Simulation summary

Hf2Te3 in R-3 was studied in r²SCAN, where its electronic DOS in a window of about ±0.2 eV centered on the Fermi energy equals 0.404 states/eV per atom.
Within HSE03, a (010) film of Pd3Te2 (roughly 11 Å in thickness, outermost Te sites occupied by S) (remark: doubtful) is found to have an electronic DOS in a window of about ±0.2 eV centered on the Fermi energy of 0.401 states/eV per atom.
Within GGA-PBEsol, a (010)-oriented TiNiSi-type MnNiGe surface (film thickness 5.4 Å) is found to have an electronic DOS in a window of about ±0.2 eV centered on the Fermi energy of 0.648 states/eV per atom, a spin polarization near the Fermi level of -27.95 % and a highest spin moment of any atom of 3.636 μB.
Within HSEsol, a (100) film of SrPd2InSn (film thickness ~9 Å, plane indexed on the ordered lattice, Ge replacing the outermost Sn atoms) is found to have an electronic DOS in a window of about ±0.2 eV centered on the Fermi energy of 0.487 states/eV per atom.